Computed values

According to CHGNet 0.3.0 (machine-learned potential), monoclinic ordered ZrGe0.5Si0.5O4 (P2/m) (remark: doubtful: the cell and its end members may not have kept one structure) has an E_mix (ref. Ge3SiO8 and Zr3SiO8, both P2/m) of 18.86 meV atom⁻¹.
At the GGA-PBEsol level, monoclinic ZrGe2SiO8 (Pm) (remark: doubtful: the cell and its end members may not have kept one structure) shows an E_mix (ref. Ge3SiO8 and Zr3SiO8, both P2/m) of 43.86 meV atom⁻¹.